Computed values

Ru2Al3 (I4/mmm), O trapped at a vacancy of Ru, O next to 5 Al by RPBE on rescaled r2SCAN geometries (remark: not checked against measurements) → binding energy of interstitial oxygen to the vacancy excluding ZPE (positive for attraction) 2.45 eV, O–vacancy binding energy (relative to interstitial O, positive for attraction, with r2SCAN ZPE correction) 2.48 eV
underdense amorphous InGaZnO$_{4}$ of density 5.24 g/cm³, O atom (bonded to 1 In and 2 Ga; 2.55 Å from the defect) at an O vacancy holding one H (charge -1; as H on metal; the missing O was bonded to 2 Ga and 1 Zn; nearest metals Ga at 1.4 Å, Ga at 1.4 Å, Zn at 1.9 Å, Ga at 3.8 Å and In at 3.8 Å) by r²SCAN (remark: such values missed their lab check; a learned potential made the glass; metals trap two of the electrons, and in HSE06 such forms are almost never as stable as charge +1) → ¹⁷O quadrupolar coupling constant C_Q 5.13 MHz, quadrupolar asymmetry parameter η$_{Q}$ 0.36
a-In–Ga–Zn–O with cation ratio In:Ga:Zn = 2:1:2, O atom (bonded to 3 Zn; 3.30 Å from the defect) at an O vacancy holding one H (charge -1; as H on metal; the missing O was bonded to 2 In and 2 Zn; nearest metals In at 2.2 Å, In at 2.2 Å, Zn at 2.5 Å, Zn at 2.9 Å and Zn at 3.0 Å) by r²SCAN (remark: such values missed their lab check; a learned potential made the glass; it may ionize in a larger cell; metals trap two of the electrons, and in HSE06 such forms are almost never as stable as charge +1; includes a lasting rearrangement of the glass) → ¹⁷O quadrupolar coupling constant C_Q 5.12 MHz, quadrupolar asymmetry parameter η$_{Q}$ 0.44
gas-phase reaction IrF6 → IrF5 + F by ωB97M-V//PBE0-D3(BJ) (remark: not checked against measurements) → bond dissociation enthalpy at 298 K 284.7 kJ mol⁻¹, free energy change ΔG for the reaction at 298 K, 1 bar 233 kJ mol⁻¹, free energy change ΔG for the reaction at 500 K, 1 bar 198 kJ mol⁻¹, free energy change ΔG for the reaction at 700 K, 1 bar 164 kJ mol⁻¹
C (Fd-3m), Cl on C's site, charge +1, spin 1, about C2v symmetry, nucleus: Cl with 4 C at 1.69 to 2.03 Å, part of the defect, 2.03 Å from the atom with the most spin by HSE06 → Voronoi spin population of the atom 0.291 electrons, spin-up minus spin-down s occupation in the atom's PAW sphere 0.055 electrons, p contribution to the site's PAW-sphere spin magnetisation 0.145 electrons, d-orbital spin population in the atom's PAW sphere 0.074 electrons
gaseous RhCl, name: rhodium monochloride by ωB97M-V//ωB97X-D3(BJ) (remark: the singlet is spin-contaminated, so the true gap is probably about twice this) → S–T gap E$_{singlet}$ − E$_{triplet}$ (without ZPVE) 0.25 eV
MoP (P$\bar{6}$m2), Co in solid solution, rich conditions defined by equilibrium with the elemental solids or by vacancy formation energies falling to zero, other intermetallic or compound phases disregarded by optB86b-vdW on r2SCAN geometries (remark: the same calculation in r2SCAN missed its lab check; this route is in doubt) → Q (V_P mechanism, equilibrium, Mo-rich, from the most stable site) 3.75 eV, Q (V_P mechanism, equilibrium, P-rich, from the most stable site) 7.86 eV
Mo_S in freestanding 1L MoS$_{2}$ (2H phase, biaxial strain ε = +2%) by rev-vdW-DF2 (remark: such values missed their lab check) → charge-state transition level (+/0) referenced to the VBM 0.23 eV, donor ionization energy (+/0) 1.08 eV, (+1/0) charge transition level relative to the vacuum level -5.83 eV, acceptor ionization energy (0/−) 1.29 eV, charge-state transition level (0/−) under the CBM 0.02 eV, (0/-1) charge transition level relative to the vacuum level -4.77 eV